Calculated properties

When monoclinic ZnIn6Bi (#12) is calculated with r²SCAN, the width of the hyperbolic region is 0.00 eV and the average imaginary part of the interband relative permittivity (800–2500 nm) is 77.